DFT results

When intermetallic SrZnBi2 [I4/mmm] is calculated with r2SCAN, the rigidity modulus is 21 GPa and the E-modulus is 52 GPa. We ran r²SCAN+rVV10 on CsNaTiO3 (cesium sodium titanium oxide) [Cmcm] and found that its D_calc is 4.50 g/cc, its energy relative to the most stable decomposition products is -11 meV/atom and its cohesive energy of the solid is 5.26 eV/atom. We ran r2SCAN on a (101) slab of CeRhAl4Si2 (cerium rhodium aluminum silicide) [P4/mmm] and found that its E_surf is 1.3 J/m2. We ran DD-r²SCANH with spin-orbit coupling on Ga2SiS [I-42d] and found that its theoretical energy band gap is 2.1 eV.